Formula & Case & Functional & Remark & ⁶⁷Zn quadrupole coupling constant (C_Q) [MHz] \\
\hline
amorphous InGaZnO$_{4}$ cooled from the melt at 3 K/ps & Zn atom (bonded to 4 O; 2.57 Å from the defect) at interstitial H (charge -1; as a hydroxyl; nearest metals Zn at 2.3 Å, Zn at 2.6 Å, Zn at 2.6 Å, In at 2.7 Å and Zn at 2.9 Å) & LAK on r2SCAN geometries & such values missed their lab check; a learned potential made the glass; metals trap two of the electrons, and in HSE06 such forms are almost never as stable as charge +1; includes a lasting rearrangement of the glass & 20.4 \\